With PBEsol, we obtain for the (11-20) CuPt-ordered In2PAs surface (4.2 Å thick layer) an electron affinity of 3.64 eV.
With HSE06@PBE, we obtain for the (010) GeSiO4 surface (Cmmm, #65) (9.2 Å thick layer) an electron affinity of 5.12 eV.
With HSE06@PBE, we obtain for the (11-20) PbSnSeTe surface (R3m, #160) (4.4 Å thick layer) an electron affinity of 3.40 eV.
With PBE, we obtain for the (010) TaVO5 surface (P21/m, #11) (5.6 Å thick layer) an electron affinity of 4.85 eV.